ordered Cd2Sn0.5Si0.5O4 (I-4, #82) | r2SCAN | me*: 0.26 m_e